crystal	space group	system	method	remark	result
cubic AlMo$_3$	Pm$\bar{3}$n	vacancy-assisted rhenium migration, Mo-site substitutional–vacancy pair, vacancy also on the Mo site	optB86b-vdW on r2SCAN geometries	not checked against measurements; an upper bound; activation energies built on it missed their lab check	E$_m$ along [100] 3.39 eV; upper bound on the migration barrier for three-dimensional diffusion 3.66 eV; highest saddle-point energy for solute jumps, relative to the most stable solute–vacancy pair 2.16 eV
clean β-Si$_3$N$_4$ (0001) surface after reconstruction	-	one impact of a neutral 25 eV Ne atom, θ = 0°, aim point 0.1 Å from the topmost Si, impact parameter 0.10 Å to an Si 0.6 Å below the top and 1.66 Å to an N at the top, T = 0 K, depth positive below the host's top atom, negative above	r2SCAN molecular dynamics	one trajectory, not a mean	kinetic energy of the impinging particle at a simulation time of 0.8 fs 25.02 eV; kinetic energy of the impinging particle at a simulation time of 5 fs 24.89 eV; kinetic energy of the impinging particle at a simulation time of 9.3 fs 23.89 eV; kinetic energy of the impinging particle at a simulation time of 13.5 fs 18.09 eV; kinetic energy of the impinging particle at a simulation time of 17.2 fs 3.55 eV; kinetic energy of the impinging particle at a simulation time of 25.2 fs 3.11 eV
o-hafnium dioxide	Pca2$_1$	titanium-yttrium pair (Ti$_{\mathrm{Hf}}$–Y$_{\mathrm{Hf}}$), 0 charge state, S = 1/2, symmetry close to C1	hybrid DFT (HSE06)	a lower, rearranged state exists; the electron may be partly the host's own	net spin magnetization summed over all Hf sites -0.02 electrons; net spin magnetization summed over all O sites 1.06 electrons; net spin magnetization summed over all Ti sites -0.04 electrons; net spin magnetization summed over all Y sites 0.00 electrons
trigonal Al$_3$Pt$_2$	P$\bar{3}$m1	free-standing (10$\bar{1}$0) slab, 1.9 nm thick,, 16 atomic layers, Al-terminated on both sides, T = 300 K, transport along [0001]	PBEsol + non-self-consistent spin-orbit coupling on rescaled r2SCAN geometries	not checked against measurements	ballistic conductance per unit width 5.74 G₀/nm; area-normalized ballistic conductance 0.235 ×10¹⁵ S/m²; area-normalized ballistic conductance relative to bulk 0.772; bulk-normalized conductivity (CRTA, same τ as bulk) 0.642